{"formula": "Ta3CAs", "sg": "Cmcm", "case": "no spin", "xc": "r²SCAN", "V/N [Å³ per atom]": 14.7}
{"formula": "YNi4In6(110) slab", "sg": "I-42m", "case": "no spin", "xc": "r²SCAN", "surface energy γ [J/m²]": 1.19}
{"formula": "ThCCl", "sg": "C2/m", "xc": "r²SCAN+rVV10", "V/N [Å³ per atom]": 21.7}
{"formula": "D8m pentatungsten trisilicide(110) slab", "xc": "the study of adsorption in BEEF-vdW (on RPBE's structures)", "BEEF-vdW ensemble standard deviation of the CO adsorption energy [eV]": 0.11}